First-principles data

| Compound | System | Theory | Remark | Result |
|---|---|---|---|---|
| reaction RhO(hfac)* → Rh(hfac)* + O* on Rh(111) | hfac: hexafluoroacetylacetonate | rev-vdW-DF2 | this method missed its lab check | activation barrier from the adsorbed reactant 0.54 eV |
| amorphous In-Zn oxide (In:Zn = 1:3) | Zn atom (with a share of the trapped electrons; neighbours O at 2.01, 2.01 and 2.12 Å; nearest metal Zn at 2.44 Å; 4.29 Å from the defect) at interstitial H (charge -1; as a hydroxyl; nearest metals Zn at 2.2 Å, Zn at 2.4 Å, Zn at 2.4 Å, In at 2.6 Å and Zn at 2.7 Å) | LAK on r2SCAN geometries | such values missed their lab check; a learned potential made the glass; it may ionize in a larger cell; metals trap two of the electrons, and in HSE06 such forms are almost never as stable as charge +1; includes a lasting rearrangement of the glass | quadrupole coupling C_Q of ⁶⁷Zn -19.5 MHz; field-gradient asymmetry η 0.21 |